Formula  Symmetry  Functional  Remark  Formation energy from the elements [eV atom⁻¹]  experiment
CaLa3Cd4Si4  C2/m  MACE-MPA-0 (machine-learned potential)  -  -0.44  -
LiHfRhSn  F-43m, cubic  RPA@r2SCAN  -  -0.78  -
W5Al  Cmmm, orthorhombic  PET-OMat-S (machine-learned potential)  -  0.03  -
FeIn2  Fmmm, orthorhombic  r2SCAN meta-GGA  not the ground state  0.09  -
Hf3TeS2H3Br3  Cm, monoclinic  MACE-MPA-0+D3(BJ) (machine-learned potential)  -  -1.28  -
Y2In3Ga3As8  P3m1, trigonal  r2SCAN meta-GGA  -  -0.57  -
MoPt  P21/m  DFT (PBEsol)  -  -0.20  -
Mg6S3OSe2  P1, triclinic  SevenNet-l3i5 (machine-learned potential)  -  -1.49  -
MgGa2Se4  R-3m  PET-OMAD-S+D3(BJ) (machine-learned potential)  -  -0.73  -
Hf2InN2  P2/m, monoclinic  r2SCAN+D3(BJ)  -  -1.23  -
Sr2AuP  R-3m  DFT-LDA  -  -0.86  -
Cu3TaSe3Te  R3m, rhombohedral  optB88-vdW  -  -0.42  -
Sc2CuO4  P4/ncc, tetragonal  HSE06 hybrid DFT  not the ground state  -2.78  -
YMo2Al4  I4/mmm, tetragonal  DFT (PBEsol)  -  -0.38  -
Hg5S3Se2  R3m, rhombohedral  DFT (PBEsol)  -  -0.20  -
Rb2O (rubidium monoxide)  R-3m, rhombohedral  HSE06 hybrid DFT  doubtful: it includes the strain energy of another functional's geometry  -0.86  Rb2O (Fm-3m): formation enthalpy -339 kJ/mol (298 K)
Zn2GeSiN4  I-42m, tetragonal  DFT (PBEsol)  -  -0.54  -
W3MoRu2  P4/mmm, tetragonal  HSE06 hybrid DFT  -  0.25  -
BTeF  Amm2  PET-MAD-S 1.6+D3(BJ) (machine-learned potential)  -  -1.06  -
CdZnPb2Sb4  I-4  HSE06 hybrid DFT  -  -0.01  -
CaSiN2 (calcium silicon nitride)  Cmce, orthorhombic  LAK  doubtful: it includes the strain energy of another functional's geometry  -1.35  -
LiRbNa2Se2  P4mm, tetragonal  DFT-LDA  doubtful: it includes the strain energy of another functional's geometry  -0.99  -
RbKCaSnO4  P2/m, monoclinic  r2SCAN+D3(BJ)  -  -2.19  -
Ta5Ru3  Cmmm, orthorhombic  optB88-vdW  -  -0.32  -